[PBEsol] Ba2Rh [P42/mnm, tetragonal], (1 0 0) slab, film 10.7 angstroms in thickness: surface energy = 0.43 J/m2
[PBEsol] Rb2SiH5F [I4mm, tetragonal], (1 0 0) slab, film 11.4 angstroms in thickness: electron affinity = 1.71 eV
[SevenNet-l3i5 (machine-learned potential)] ordered W0.5Mo0.5Rh [Pmm2, orthorhombic], point defect V_{Mo}[0], 32-atom host supercell, chemical potentials taken from the elemental phases: formation energy = 1.20 eV
[AM05] TiRuAgAl [I-4m2], (100) surface, 7.5 Å film: density of states within about 0.2 eV of the Fermi level = 0.545 states/eV per atom